Calculations on Co₆Sn₅Al (Cmmm, #65) (+3.6% biaxial strain in the (010) plane, other dimensions held) with r2SCAN yield a density of states within about 0.4 eV of the Fermi level of 0.285 states/eV per atom, a spin polarisation near the Fermi level of 12.68 %, a largest spin moment on one atom of 1.075 μB, an energy relative to the unstrained cell of 32.49 meV/atom and a mean in-plane stress, positive in tension of 8.729 GPa.
With TM, we obtain for ZrIr₂SiGe (I4mm, #107) a density of states within about 0.4 eV of the Fermi level of 0.360 states/eV per atom.
With vdW-DF2, we obtain for HfZr2Ni4Ge4 (Immm) (-0.5% uniaxial strain along [100]) a density of states within about 0.4 eV of the Fermi level of 0.445 states/eV per atom.
With MVS, we obtain for NbMn₂Ga (Fm-3m, #225) (spins alternating (001) planes) a density of states within about 0.4 eV of the Fermi level of 0.859 states/eV per atom and a largest spin moment on one atom of 2.729 μB.
Calculations on Ru₂Co₃Si₁₀ (R-3m, #166) (at 10 GPa) with PBEsol yield a density of states within about 0.4 eV of the Fermi level of 0.334 states/eV per atom.
Calculations on ZrB₁₂ (zirconium dodecaboride) (Fm-3m, #225) (+2.4% biaxial strain in the (111) plane) with WC yield a density of states within about 0.4 eV of the Fermi level of 0.105 states/eV per atom.
Calculations on La₂SbSe (R-3m, #166) with PBEsol yield a density of states within about 0.4 eV of the Fermi level of 0.433 states/eV per atom and an energy relative to the P4/mmm order of -17.77 meV/atom.
With HISS, we obtain for WFePt₆ (P4/mmm, #123) a density of states within about 0.4 eV of the Fermi level of 0.510 states/eV per atom and a largest spin moment on one atom of 3.648 μB.
Calculations on Ti4Ru2NiAl9 (P4mm) (+3% uniaxial strain along [001]) with PBEsol yield a density of states within about 0.4 eV of the Fermi level of 0.693 states/eV per atom, an energy relative to the unstrained cell of 4.322 meV/atom and a uniaxial stress, positive in tension of 3.520 GPa.
Calculations on Zr₂IrCo (R-3m, #166) (+2.25% shear strain between [110] and [001]) with r2SCAN yield a density of states within about 0.4 eV of the Fermi level of 0.494 states/eV per atom and a largest spin moment on one atom of 1.602 μB.
Calculations on W₃Cr₃C₂N₄ (P3m1, #156) (on the lattice of Nb3Cr3C2N4) with MS-B86bl yield a density of states within about 0.4 eV of the Fermi level of 0.484 states/eV per atom, a spin polarisation near the Fermi level of 27.50 % and a largest spin moment on one atom of 2.867 μB.
Calculations on Nb₈Te₃ (R-3m, #166) with r2SCAN+rVV10 yield a density of states within about 0.4 eV of the Fermi level of 0.924 states/eV per atom.
Calculations on TaPtSe₄ (P2/m, #10) with rev-vdW-DF2 (remark: doubtful: the cell's symmetry or starting geometry may have kept it from a lower structure) yield a density of states within about 0.4 eV of the Fermi level of 0.509 states/eV per atom and an energy relative to the P-3m1 order with 0% unlike pairs of 85.12 meV/atom.
Calculations on Nb₁₇O₄₇ (P2/m, #10) (on the lattice of W17O47) with PBEsol yield a density of states within about 0.4 eV of the Fermi level of 0.502 states/eV per atom.
With vdW-DF-cx, we obtain for Zr₄VMo₅Ir₂ (Amm2, #38) a density of states within about 0.4 eV of the Fermi level of 0.838 states/eV per atom.
With PBEsol, we obtain for HfTiAu₈Zn₆ (Cmmm, #65) (+2.4% uniaxial strain along [100]) a density of states within about 0.4 eV of the Fermi level of 0.441 states/eV per atom, an energy relative to the unstrained cell of 1.647 meV/atom and a uniaxial stress, positive in tension of 1.203 GPa.